When anatase TiO2 (I41/amd) (-0.8% biaxial strain in the (100) plane) is calculated with CHGNet 0.3.0 (machine-learned potential), the total energy per atom referenced to zero strain is 0.992 meV atom⁻¹ and the mean in-plane stress (negative in compression) is -1.700 GPa.
We ran GFN1-xTB (tight binding) on ordered PbS₀.₂₅Se₀.₂₅Te₀.₅ (#160) (biaxially strained by +2% in the (0001) plane) and found that its total energy per atom referenced to zero strain is 5.096 meV atom⁻¹ and its mean in-plane stress (negative in compression) is 1.520 GPa.
We ran DFT-PBEsol on the hafnium tungsten oxide HfWO₅ (#31) (-1.5% [100] uniaxial strain) and found that its total energy per atom referenced to zero strain is 2.672 meV atom⁻¹ and its uniaxial tensile stress (negative in compression) is -3.861 GPa.
We ran SevenNet-0 (machine-learned potential) on the Fe-Pt-Mn compound Fe₂PtMn₉ (#123) (-1.5% [100] uniaxial strain) and found that its total energy per atom referenced to zero strain is 0.297 meV atom⁻¹ and its uniaxial tensile stress (negative in compression) is -0.558 GPa.
When ordered GeS₀.₁₂₅Se₀.₈₇₅ (#8) (-2.25% [010] uniaxial strain) is calculated with rev-vdW-DF2, the total energy per atom referenced to zero strain is 1.939 meV atom⁻¹ and the uniaxial tensile stress (negative in compression) is -1.181 GPa.
When HgZn2SeTe2 (P3m1) (+4.5% biaxial strain in the (10-10) plane) is calculated with DFT-PBEsol, the total energy per atom referenced to zero strain is 27.42 meV atom⁻¹ and the mean in-plane stress (negative in compression) is 3.401 GPa.
We ran CHGNet 0.3.0 (machine-learned potential) on high-temperature trivanadium pentoxide (#15) (-3% biaxial strain in (001), no Poisson relaxation) and found that its total energy per atom referenced to zero strain is 22.23 meV atom⁻¹ and its mean in-plane stress (negative in compression) is -12.19 GPa.
When Pt5NiGe3Si (Amm2) (-3% uniaxial strain along [100]) is calculated with MACE-MPA-0 (machine-learned potential), the total energy per atom referenced to zero strain is 9.666 meV atom⁻¹ and the uniaxial tensile stress (negative in compression) is -6.589 GPa.
We ran MACE-MPA-0 (machine-learned potential) on Ti4AlC2As (P-6m2) (+2% uniaxial strain along [1-100]) and found that its total energy per atom referenced to zero strain is 3.534 meV atom⁻¹ and its uniaxial tensile stress (negative in compression) is 4.179 GPa.
We ran GFN1-xTB (tight binding) on hexagonal gallium nitride (+2% biaxial strain in (0001), no Poisson relaxation) and found that its total energy per atom referenced to zero strain is 7.361 meV atom⁻¹ and its mean in-plane stress (negative in compression) is 4.315 GPa.
We ran GFN1-xTB (tight binding) on SnGe7Si4 (P3m1) (+3% biaxial strain in the (0001) plane, other dimensions held) and found that its total energy per atom referenced to zero strain is 19.69 meV atom⁻¹ and its mean in-plane stress (negative in compression) is 4.006 GPa.
When ordered SnS₁.₂₅Se₀.₇₅ (#8) (-2.4% [010] uniaxial strain) is calculated with PET-OMat-S (machine-learned potential), the total energy per atom referenced to zero strain is 2.903 meV atom⁻¹ and the uniaxial tensile stress (negative in compression) is -1.599 GPa.
When ordered Ga₁.₅Al₀.₅NP (#8) (-1.6% [010] uniaxial strain) is calculated with PET-OMat-S (machine-learned potential), the total energy per atom referenced to zero strain is 2.307 meV atom⁻¹ and the uniaxial tensile stress (negative in compression) is -2.860 GPa.
When tetragonal bilayer strontium ruthenate (-3.6% axial strain along [001] at fixed cross-section) is calculated with MACE-MPA-0 (machine-learned potential), the total energy per atom referenced to zero strain is 12.78 meV atom⁻¹ and the uniaxial tensile stress (negative in compression) is -8.858 GPa.
We ran PET-MAD-S 1.6 (machine-learned potential) on the titanium zirconium molybdenum carbide Ti₂ZrMoC₄ (#12) (-1.5% biaxial strain in (001), no Poisson relaxation) and found that its total energy per atom referenced to zero strain is 9.971 meV atom⁻¹ and its mean in-plane stress (negative in compression) is -10.15 GPa.
We ran EAM (force field) on the Co-Ni-Cu compound Co₄Ni₃Cu (#47) (-1.5% [010] uniaxial strain) and found that its total energy per atom referenced to zero strain is 0.816 meV atom⁻¹ and its uniaxial tensile stress (negative in compression) is -1.554 GPa.
When SbBN₂ (#12) (+2.4% biaxial strain in (100), no Poisson relaxation) is calculated with rVV10, the total energy per atom referenced to zero strain is 18.24 meV atom⁻¹ and the mean in-plane stress (negative in compression) is 8.218 GPa.
We ran PET-OMat-S (machine-learned potential) on cupric oxide (#131) (+1% [100] uniaxial strain) and found that its total energy per atom referenced to zero strain is 0.561 meV atom⁻¹ and its uniaxial tensile stress (negative in compression) is 1.559 GPa.
When a free-standing 2D crystal of ordered Cd₀.₅Zn₀.₅F₂ (+1.2% uniaxial strain along the shortest lattice vector) is calculated with PET-OMat-S (machine-learned potential), the total energy per atom referenced to zero strain is 0.486 meV atom⁻¹ and the uniaxial membrane stress (negative in compression) is 0.403 N/m.
When the calcium gallium oxide CaGa₄O₇ (#15) (-3% [001] uniaxial strain) is calculated with GFN1-xTB (tight binding), the total energy per atom referenced to zero strain is 4.281 meV atom⁻¹ and the uniaxial tensile stress (negative in compression) is -3.388 GPa.
When ZrO2 (P42/nmc) (+2.4% biaxial strain in the (001) plane) is calculated with DFT-PBE, the total energy per atom referenced to zero strain is 21.05 meV atom⁻¹ and the mean in-plane stress (negative in compression) is 11.80 GPa.
When Cs2SnI6 (Fm-3m) (-3% biaxial strain in the (001) plane) is calculated with DFT-PBEsol, the total energy per atom referenced to zero strain is 4.179 meV atom⁻¹ and the mean in-plane stress (negative in compression) is -0.626 GPa.
We ran PET-OMAD-S (machine-learned potential) on Na₂Zn₂SiSe (#99) (biaxially strained by -3% in the (001) plane) and found that its total energy per atom referenced to zero strain is 9.680 meV atom⁻¹ and its mean in-plane stress (negative in compression) is -2.785 GPa.
We ran DFT-PBE on layered hexagonal aluminum nitride (biaxially strained by +1.5% in the (10-10) plane) and found that its total energy per atom referenced to zero strain is 4.153 meV atom⁻¹ and its mean in-plane stress (negative in compression) is 4.398 GPa.